Computed values

Within LAK, the hafnium zirconium nitride HfZrN2 (space group P4/mmm, no. 123) (remark: doubtful: it includes the strain energy of another functional's geometry) is found to have a mixing energy relative to ZrN and HfN in the Fm-3m structure of 3.955 meV/atom.